Calculated properties

transition-state theory with Eckart tunneling on ωB97M-V//ωB97X-D3(BJ) predicts that the gas-phase protolysis W(CH3)6 + HCl → W(CH3)5Cl + CH4 (remark: this method missed its lab check on rates) has a log10 of the high-pressure-limit rate constant (cm³ molecule⁻¹ s⁻¹) at 100 °C of -19.1, a log10 of the high-pressure-limit rate constant (cm³ molecule⁻¹ s⁻¹) at 200 °C of -18.0, a log10 of the high-pressure-limit rate constant (cm³ molecule⁻¹ s⁻¹) at 300 °C of -17.3 and a log10 of the high-pressure-limit rate constant (cm³ molecule⁻¹ s⁻¹) at 400 °C of -16.7. CCSD(T) with a fixed core hole on r²SCAN+rVV10 geometries predicts that an N atom (bonded to 2 H and C) of gaseous tert-butylamine (tBuNH2) (molecule in vacuo) has an E_B(N 1s) − E_B(N 1s of N bonded to 3 H in gas-phase NH3) of -0.88 eV. HSE06 on r²SCAN geometries gives an O atom (bonded to 3 In and 1 Ga at 1.93 to 2.28 Å) in non-crystalline In–Ga–Zn oxide with [In]:[Ga]:[Zn] = 4:1:1 (defect-free quenched configuration #6) (remark: such values missed their lab check; a learned potential made the glass; the sign means little, as η is near 1) a ¹⁷O QCC (C_Q) of 2.30 MHz. RPBE//rev-vdW-DF2 predicts that SiHI2 adsorbed on a silicon-terminated TaSi2(10-12) slab precovered with 6.5 iodine atoms per nm² (A = 1.53 nm²) (remark: the same calculation in rev-vdW-DF2 missed its lab check on clean surfaces; the surface itself rearranges; the layer rearranges into a higher form than its reference, and a lower one may exist; the search may have missed a lower arrangement of the layer) has a ΔE_form with HI, SiH4 and H2 gases as the energy reference of 0.61 eV.